First-principles data

compound	symmetry	system	method	result
L12 TaRh3	Pm-3m, #221	ε_[001] = -1.2%, uniaxial	TM	density of states within about 0.2 eV of the Fermi energy 0.503 states/eV per atom; Fermi-surface average of vF 5.361 10⁵ m/s; total energy per atom referenced to zero strain 2.251 meV per atom; uniaxial normal stress (compression negative) -4.030 GPa
Ta2WTi3	Amm2, #38	in the unit cell of Ta2WMo3	DFT (PBEsol)	density of states within about 0.2 eV of the Fermi energy 1.418 states/eV per atom; directionally averaged bare plasma frequency 5.345 eV; (ρλ)_avg over directions 6.725 10⁻¹⁶ Ω m²